According to r2SCAN+U+rVV10, Mn3Ni2O8 in Pmn21 has a rigidity modulus of 74 GPa and a tensile modulus of 196 GPa.

According to r2SCAN, Sc3ZrN4 in Pm-3m has a rigidity modulus of 177 GPa and a tensile modulus of 423 GPa.

At the r2SCAN level, L11 AgPd shows a rigidity modulus of 48 GPa and a tensile modulus of 129 GPa.

At the r2SCAN level, crednerite CuMnO2 shows a rigidity modulus of 45 GPa and a tensile modulus of 121 GPa.

At the r2SCAN+rVV10 level, Ag3InGa2Se6 in I-4 shows a rigidity modulus of 14 GPa and a tensile modulus of 38 GPa.

According to r2SCAN+D4, SSiTe in P21/c has a rigidity modulus of 6 GPa and a tensile modulus of 16 GPa.

At the r2SCAN+rVV10 level, BiGeNaTe3 in P3m1 shows a rigidity modulus of 22 GPa and a tensile modulus of 55 GPa.

According to r2SCAN, O40Si7SnZn16 in Cm has a rigidity modulus of 30 GPa and a tensile modulus of 81 GPa.

At the r2SCAN level, Au9Zn4 in I4/m shows a rigidity modulus of 17 GPa and a tensile modulus of 50 GPa.

At the r2SCAN level, HfTiC2 in R-3m shows a rigidity modulus of 189 GPa and a tensile modulus of 453 GPa.

According to r2SCAN+rVV10, AuO2Sc in P63/mmc has a rigidity modulus of 43 GPa and a tensile modulus of 118 GPa.

At the r2SCAN level, Th3Y in C2/m shows a rigidity modulus of 31 GPa and a tensile modulus of 77 GPa.

According to r2SCAN+rVV10, MgPd6Sn in P4/mmm has a rigidity modulus of 45 GPa and a tensile modulus of 124 GPa.

According to r2SCAN, Ta2Se2S in P21/m has a rigidity modulus of 53 GPa and a tensile modulus of 132 GPa.

At the r2SCAN+rVV10 level, KLi2S4Sb in I-42m shows a rigidity modulus of 16 GPa and a tensile modulus of 41 GPa.

At the r2SCAN+rVV10 level, Hf3SnO8 in P-1 shows a rigidity modulus of 81 GPa and a tensile modulus of 215 GPa.

At the r2SCAN level, Ge63W in P-43m shows a rigidity modulus of 52 GPa and a tensile modulus of 126 GPa.

At the r2SCAN+rVV10 level, MgTiRh in P4/nmm shows a rigidity modulus of 70 GPa and a tensile modulus of 171 GPa.

At the r2SCAN+D4 level, SiTe (silicon monotelluride) in Pnma shows a rigidity modulus of 13 GPa and a tensile modulus of 33 GPa.

According to r2SCAN+rVV10, Ag2HgPbS3Se in Cm has a rigidity modulus of 11 GPa and a tensile modulus of 30 GPa.

At the r2SCAN level, Fe7Co4Ga in P4/mmm shows a rigidity modulus of 101 GPa and a tensile modulus of 258 GPa.

At the r2SCAN level, B4NiTm in Pbam shows a rigidity modulus of 158 GPa and a tensile modulus of 380 GPa.

At the r2SCAN level, L12 Cu3Pd shows a rigidity modulus of 52 GPa and a tensile modulus of 142 GPa.

According to r2SCAN, Ca2Cu2HfS5 in C2/m has a rigidity modulus of 33 GPa and a tensile modulus of 84 GPa.